Calculated properties

[r2SCAN on r2SCAN+rVV10 geometries] a-GeO2, reaction Ge-O + CH3OH → Ge-OCH3 + H-O of one molecule with one Ge-O bond, at one 1.77 Å bond picked for a low transition state, with the attacked Ge bonded to 4 O, and the leaving O to 2 Ge at an angle of 124° to the bond (remark: barely checked against measurements; a learned potential made the glass; probably about 0.2 eV too low, to judge by coupled cluster on molecules): ΔE‡ (relative to the separated gas molecule and glass) = 0.09 eV
[LAK ΔSCF on r2SCAN geometries] InGaZnO4 in a low-density amorphous state at 5.53 g/cm³, O atom (of those within 4 Å) whose 1s level changes most at an O vacancy holding one H (charge -1; with two electrons trapped on metals) (remark: not checked against measurements; a learned potential made the glass; without the cell's charged background, about 0.2 eV higher per unit of positive charge; some sites may ionize in a larger cell; some sites aren't minima in HSE06; some sites include a lasting rearrangement of the glass; most sites are probably less stable than at charge +1): mean O 1s core-level binding-energy shift over 29 sites (relative to the O mean in the defect-free film) = -0.31 eV, O 1s core-level binding energy shift relative to the O average in the defect-free film (minimum over 29 sites) = -1.28 eV, O 1s chemical shift with respect to the average O 1s binding energy in the defect-free film, highest of 29 sites = 0.92 eV, mean O 1s binding-energy shift of the 3 sites coordinated by 2 In and 2 Zn, referenced to the mean for O in the defect-free film = -0.57 eV
[PBEsol on HSE06 geometries] La-doped HfO2/SiO2 on Si(001), model's 6 Hf atoms bonded to seven O in the amorphous HfO2 in a stack (remark: atoms' shifts narrowly missed their lab check; one small model of the interface; the frozen core made Hf's shifts 21% too large in test molecules): mean initial-state ΔBE(Hf 4f) relative to the a-HfO2 interior average = 0.10 eV, lowest initial-state contribution to the hafnium 4f chemical shift from the mean peak position inside the amorphous HfO2 = -0.18 eV, highest Hf 4f core-level BE shift excluding final-state effects, referenced to the mean line inside the amorphous HfO2 = 0.37 eV
[transition-state theory on RPBE with r2SCAN+rVV10's prefactor] Pt monomer at a close-packed step on Au(100) (remark: the same calculation in r2SCAN+rVV10 missed its lab check on barriers; the adatom is metastable, as it's lower once it enters or rearranges the surface): k_hop,down per path (T = 25 °C) = 8.4e-09 s⁻¹, k_hop,down per path (T = 100 °C) = 0.00011 s⁻¹, k_hop,down per path (T = 250 °C) = 5.3 s⁻¹, k_hop,down per path (T = 400 °C) = 2100 s⁻¹
[r2SCAN] cubic diamond (carbon), arsenic-carbon pair (As(C)–C(i)), charge -1, Cs symmetry, local vibrational mode: the highest of 5 found about its light atoms, mainly a stretch of C-C (remark: the defect has a further local mode, which wasn't calculated): ¹²C→¹³C isotope shift of the harmonic frequency for the defect's C atom = -42.2 cm⁻¹, harmonic isotope shift ν(¹³C) − ν(¹²C) for one C neighbor 1.33 Å from the defect's C = -23.5 cm⁻¹
[harmonic transition-state theory on r2SCAN+rVV10//rev-vdW-DF2] reaction H2* → 2 H* on Co/Si-terminated CoSi(100) precovered with 17.9 H per nm², 1.17 nm² cell (remark: the same calculation in rev-vdW-DF2 missed its lab check on clean surfaces' barriers; getting through the layer probably has a higher barrier; the slab's lower magnetic state isn't used): log10 k_fwd (s⁻¹) at 200 °C = 10.9, log10 k_fwd (s⁻¹) at 300 °C = 10.7, log10 k_fwd (s⁻¹) at 400 °C = 10.6, log10 of the reverse reaction rate per site in s⁻¹ at unit coverages and 300 °C = 12.9, log10 of the reactive uptake coefficient at 300 °C, excluding site blocking by the layer = -1.1
[RPBE] diffusion of the interstitial C along the coincidence interface of tetragonal WSi2(110) with Si-terminated 3C-SiC(111), matched at 4:9 surface cells, rotated by 0.2°, SiC strained by -1.7% and -2.5% (remark: the same calculation in r2SCAN missed its lab check; an idealized interface): E_segr vs the same defect in bulk WSi2 (<0 = bound) = -3.93 eV
[PBE0-D3(BJ)//ωB97X-D3(BJ)] gas-phase dissociative ionization e⁻ + P(OH)(OiPr)2 → P(OiPr)2⁺ + OH + 2 e⁻ (remark: not checked against measurements): thermochemical threshold at 0 K = 10.41 eV
[HSE06] zinc telluride (space group F-43m, cubic), gadolinium replacing zinc (remark: this method missed its lab check): highest stable defect charge state = 1 e
[binary-encounter-Bethe (BEB) theory on G0W0 levels//ωB97X-D3(BJ)] gaseous InMe2(PH3), name: dimethyl(phosphine)indium (remark: not checked against measurements): Maxwellian-averaged ionization rate coefficient at an electron temperature of 2 eV = 1.5e-15 m³/s, Maxwellian-averaged ionization rate coefficient at an electron temperature of 3 eV = 7.3e-15 m³/s, Maxwellian-averaged ionization rate coefficient at an electron temperature of 5 eV = 3.4e-14 m³/s, Maxwellian-averaged ionization rate coefficient at an electron temperature of 10 eV = 1.4e-13 m³/s
[rev-vdW-DF2] α-cristobalite SiO2(101) surface with 4.9 single silanol groups per nm², band of the Si-O stretch of OH bonded to Si (the lower in wavenumber of 2 such; one mode per cell) at the reacting site after the step O-H* + Mo(NtBu)2(NMe2)2 → O-Mo(NtBu)2(NMe2)* + HNMe2, 1.6 nm² cell (remark: the product may have lower forms): mean length of the bonds involved in the stretch = 1.646 Å
[TASK on r2SCAN geometries] InAs:Mn (F-43m, N_Mn = 5.6×10²⁰ cm⁻³, 3.12% of In sites), periodic array of neutral dopants, at the undoped r2SCAN+rVV10 lattice, no spin-orbit coupling (remark: not checked against measurements): E_V − E_F (undoped host with the same number of holes in jellium) = 0.187 eV
[r2SCAN+rVV10] a-WO3, reaction W-O + H2S → W-SH + H-O of one molecule with one W-O bond, at one 1.81 Å bond picked as typical, with the attacked W bonded to 4 O, and the leaving O to 2 W at an angle of 124° to the bond (remark: barely checked against measurements; a learned potential made the glass; its cells are open ones, with large voids; probably about 0.2 eV too low, to judge by coupled cluster on molecules; the search is unsure in glasses with a metal; the attacked bond doesn't fully break): ΔE‡ (relative to the separated gas molecule and glass) = 0.69 eV, activation energy relative to the molecule's lowest-energy state next to the bond = 1.21 eV
[ωB97X-D3(BJ)] the gas-phase insertion Al(CH3)2Cl + GeH2 → Al(GeH2Cl)(CH3)2: length of the reacting Al–Cl bond in the first reactant = 2.11 Å, Al-Cl Mayer BO (reacting bond, reactant 1) = 1.14, Hirshfeld stockholder charge of the first reactant's aluminum atom = 0.58 e
[r2SCAN on HSE06 geometries] 4H-carborundum, boron-phosphorus pair (B(C)–P(Si)), 4H polytype, charge +1, spin 1/2, on the quasi-cubic site of C and the quasi-cubic site of Si, about C1 symmetry, nucleus: Si with 4 C at 1.88 to 1.91 Å, 4.78 Å from the atom with the most spin, mean of 2 alike: atomic spin population (Voronoi partitioning) = 0.011 electrons
[r2SCAN] a Si vacancy near the interface of HfO2 on Si(001), 0.3 Å into the Si from interface 2, the lower (001) face of Si against HfO2, at a site bonded to 2 O + 2 Si, Fermi level at the VBM of Si, against Si (remark: one site in one model; includes a wider rearrangement of the stack; not checked against measurements): formation energy (q = +2) = 1.49 eV, formation energy (q = 0) = 1.29 eV, formation energy (q = -1) = 2.28 eV
[HSE06 on r2SCAN geometries] non-crystalline In-Ga oxide of metal composition In:Ga = 1:5, Ga atom (bonded to 5 O; 3.69 Å from the defect) at interstitial H (charge -1; as H on metal; nearest metals Ga at 1.5 Å, Ga at 2.6 Å, Ga at 2.7 Å, In at 2.8 Å and Ga at 3.1 Å) (remark: such values missed their lab check; a learned potential made the glass; usually not the lowest form at this charge; includes a lasting rearrangement of the glass): ⁷¹Ga NMR quadrupolar coupling parameter C_Q = -24.0 MHz
[RPBE//r2SCAN+rVV10] β-ZrF4(100) surface, ligand transfer F* + CH3COOH → CH3COO* + HF, which hands CH3COO to a top Zr atom (originally bonded to 6 F), 1.54 nm² cell (remark: r2SCAN+rVV10 missed its lab check on barriers; a lower path may exist): reaction barrier with respect to the adsorbed reactant = 1.64 eV, energy of the TS referenced to the separated reactants = 1.11 eV, reverse reaction barrier with the products still adsorbed = 0.22 eV
[r2SCAN+rVV10] a-ZrO2, reaction Zr-O + H2S → Zr-SH + H-O of one molecule with one Zr-O bond, at one 1.96 Å bond picked for a low product, with the attacked Zr bonded to 6 O, and the leaving O to 2 Zr at an angle of 146° to the bond, with the molecule beside it, before it reacts (remark: a learned potential made the glass; other bonds change too): net atomic charge on the attacked Zr (Bader) = 2.62 e, QTAIM charge of the leaving O atom = -1.31 e, QTAIM charge of the molecule's S atom = 0.01 e, QTAIM charge of the transferred H atom = -0.01 e
[rev-vdW-DF2] the reaction C2H5* → CH3* + CH2* on Al/Cu-terminated θ-CuAl2(101): transition-state C–C bond length for the bond being broken = 2.40 Å, modulus of the imaginary harmonic frequency of the transition structure on a rigid slab = 357 cm⁻¹, net QTAIM charge on the adsorbate in the transition state = -0.99 e, change in forward activation energy on including zero-point energy = -0.14 eV
[transition-state theory on r2SCAN+rVV10] isolated Au(ads) at step B (triangular microfacet) of Ag(111) (remark: this method missed its lab check on barriers): k_hop,down per path (T = 25 °C) = 260000 s⁻¹, k_hop,down per path (T = 100 °C) = 5.7e+06 s⁻¹, k_hop,down per path (T = 250 °C) = 2e+08 s⁻¹, k_hop,down per path (T = 400 °C) = 1.4e+09 s⁻¹
[HSE06] near-interfacial V_O defect (neighbor substitution: 2 Hf → 2 La) in the all-amorphous HfO2/InGaZnO4 heterostructure, 5.7 Å into the amorphous HfO2 from interface 1 (remark: one site in one model; shallow levels aren't counted): stable charge state at the a-InGaZnO4 VBM = 2 e, equilibrium defect charge in the n-type limit, E_F = E_C of amorphous InGaZnO4 = 0.00 e
[RPBE ΔSCF on r2SCAN+rVV10 geometries] clean Co(0001) surface, surface Co atom (bonded to 9 Co, and to B of the adsorbate; level with the adsorbate-free surface's top heavy atom) beside the adsorbed product of the step BH3 → BH2* + H*, coverage 1.19 per nm² (remark: its lab check passed, but had no case like this; its calibration, in a metal, may not carry over; the product may have lower forms; about the mean of a spin-split line): Co 2p3/2 BE (vs. E_F, one-point calibration to experiment) = 778.21 eV
[HSE06 on r2SCAN geometries] non-crystalline In-Zn oxide of metal composition In:Zn = 1:3, O atom (bonded to 2 In and 1 Zn; 3.25 Å from the defect) at an O vacancy holding two H (charge 0; as two H on metals; the missing O was bonded to 3 In and 1 Zn; nearest metals In at 1.7 Å, Zn at 2.3 Å, In at 2.4 Å, In at 2.7 Å and In at 3.6 Å) (remark: such values missed their lab check; a learned potential made the glass): ¹⁷O NMR quadrupolar coupling parameter C_Q = 5.09 MHz